Simulation summary

rhombohedral Li5HF4 (R-3m), biaxially strained by +3% in the (0001) plane by HSE06 hybrid DFT → calculated E_gap 6.43 eV
orthorhombic Mg2BaO3 (Immm), biaxially strained by -0.75% in the (010) plane by HSE06 hybrid DFT → calculated E_gap 4.73 eV
monoclinic Sn2SSe3 (Pm) by DD-RSH-CAM+SOC → calculated E_gap 1.48 eV
tetragonal GaAsS4 (I-4), fixed AlAsS4 cell by PBE0 → calculated E_gap 3.63 eV
WCu4 (C2/m) by HSE06 hybrid DFT → calculated E_gap 0.00 eV
C49 hafnium digermanide, -1% uniaxial strain parallel to [001] by HSE06 hybrid DFT → calculated E_gap 0.00 eV; vs experiment: unstrained HfGe2 (Cmcm): band gap = 0 eV (a metal, no gap)
ZrSe2S6 (C2/m) by r2SCAN+D3(BJ) → calculated E_gap 0.97 eV
CuRhSe2 (R-3m) by HSEsol → calculated E_gap 0.00 eV
InGaY4Sb6 (Cm) by HISS → calculated E_gap 0.00 eV
monoclinic Sr2Ba3N2S2 (Cm) by HSE06 hybrid DFT → calculated E_gap 1.45 eV
K2S2O5 (P21/m) by r2SCAN meta-GGA → calculated E_gap 3.79 eV
trigonal PtTiS2Se2 (P3m1) by MS2 → calculated E_gap 0.22 eV